Simulation summary

Within GGA-PBEsol, the (010) surface of P4N6O (Pnnm) (3.4 Å film) is found to have an E$_{vac}$ − E$_{VBM}$ of 5.99 eV.

Within GGA-PBEsol, a (100) film of TaGa2Al (about 11 Å thick ({110} on the underlying tetragonal axes), with Cd for the outermost Al) is found to have an E$_{vac}$ − E$_F$ of 4.06 eV.